According to transition-state theory on r2SCAN+rVV10, the reaction [C2H3O2]* + Ta(NMe2)5 → NMe2* + [C2H3O2]Ta(NMe2)4* (Ta(NMe2)5 = pentakis(dimethylamido)tantalum) at a full inhibitor layer of acetic acid (bound by AcOH → C2H3O2* + ½ H2; 5.2 per nm²), less one molecule per cell, on pristine cubic TaN(100), distorted (A = 1.54 nm², P = 10 Pa) (remark: not checked against measurements; from a constrained structure, not a true saddle; other bonds change too; the ideal slab's distortion is peculiar to this cell; with estimated vibrations) has a log10 of the net rate per site in s⁻¹ at 150 °C, ignoring competing reactions of -27.9, a log10 of the net rate per site in s⁻¹ at 250 °C, ignoring competing reactions of -23.6 and a log10 of the net rate per site in s⁻¹ at 350 °C, ignoring competing reactions of -20.7. According to r2SCAN+rVV10, the reaction C2H5O* + H2 → EtOH + H* at a full inhibitor layer of ethanol (bound by EtOH + OH* → C2H5O* + H2O; 4.7 per nm²) on amorphous Ta2O5 surface with an OH density of 4.7 nm⁻² (lateral cell area: 1.27 nm²) (remark: this method missed its lab check on layers' densities and losses; a higher saddle may lie on the way; an unconfirmed saddle; one patch of a glass that a learned potential made; the slab has a lower form) has an activation barrier relative to the adsorbed state of 1.25 eV and an energy of the transition state with respect to the separated reactants of 1.16 eV. At the HSE06-D3(BJ)//r2SCAN+rVV10 level, the reaction [C4H9S]* + MoCl5 → Cl* + [C4H9S]MoCl4 at a full inhibitor layer of butanethiol (bound by BuSH + NH2* → C4H9S* + NH3; 3.4 per nm²), less one molecule per cell, on dimerized Si(100)-(2×1) slab bearing one NH2 per dimer along one side of the row and one H per dimer along the other (lateral cell area: 1.18 nm²) (remark: not checked against measurements) shows a reaction energy including product desorption, relative to the separated reactants of -0.32 eV. At the optB88-vdW//r2SCAN+rVV10 level, the reaction Mo(CO)6 → MoC6O6* (in which its C bonds to the surface's N) on bare TiN(100) (1.16 nm² cell) (remark: not checked against measurements) shows a reaction energy with the products still adsorbed, referenced to the separated reactants of -1.12 eV. According to r2SCAN+rVV10, bis(cyclopentadienyl)dimethylhafnium adsorbed on a full inhibitor layer of acetic acid (bound by AcOH → C2H3O2* + ½ H2; 7.6 per nm²) on bare Ru(0001) (1.57 nm² cell) (remark: not checked against measurements) has a molecular adsorption energy (negative if bound) of -0.47 eV. According to r2SCAN+rVV10, the reaction HfCl4 → HfCl3* + Cl* at a full inhibitor layer of butanethiol (bound by BuSH → C4H9S* + ½ H2; 6.5 per nm²), less one molecule per cell, on clean NiAl(110) surface (lateral cell area: 0.92 nm²) (remark: the reference layer relaxed to a lower form) has a q_Bader of the reacting Hf atom at the transition state of 2.17 e and a q_Bader of the reacting Cl atom at the transition state of -0.82 e. At the transition-state theory on r2SCAN+rVV10 level, the reaction C2H5S* + H2O → EtSH + OH* at a full inhibitor layer of ethanethiol (bound by EtSH + OH* → C2H5S* + H2O; 3.3 per nm²) on amorphous HfO2 surface with an OH density of 6.7 nm⁻² (A = 1.19 nm², P = 10 Pa) (remark: this method missed its lab check on layers' densities and losses; one patch of a glass that a learned potential made; the reference surface relaxed to a lower form; the saddle may be that of another motion) shows an E_a(from adsorbed state, 250 °C) in the Arrhenius rate law of 0.60 eV, a log10 of the first-order pre-exponential factor for reaction of the adsorbed species in s⁻¹ at 250 °C of 11.5, a common logarithm of the forward reaction rate coefficient (per second, from the adsorbed state) at 250 °C of 5.6, a log k_b (base 10, backward reaction, s⁻¹) at 250 °C of 6.2 and a log10 γ (γ = reaction probability per collision) at 250 °C of -4.4. At the optB88-vdW//r2SCAN+rVV10 level, the reaction Ge-H* + Ru(dmbd)(CO)3 → Ge-Ru(CO)3(dmbd·H)* (Ru(dmbd)(CO)3 = tricarbonyl(2,3-dimethylbutadiene)ruthenium) on Si0.5Ge0.5(100)-(2×1) with the dangling bond of each dimer atom saturated by one H (lateral cell area: 1.22 nm²) (remark: not checked against measurements; one random arrangement of the alloy) shows a reaction energy with the products still adsorbed, referenced to the separated reactants of -0.62 eV.